{"compound": "CH3CH2I(ads) → CH2CH2I(ads) + H(ads) on Ir(111) with 1.9 nm⁻² of preadsorbed hexafluoroacetylacetonate", "system": "1.61 nm² cell, hfac: hexafluoroacetylacetonate", "method": "RPBE//rev-vdW-DF2", "remark": "the reactant is unbound in this method, so this means little", "activation energy from the adsorbed reactant [eV]": 0.74}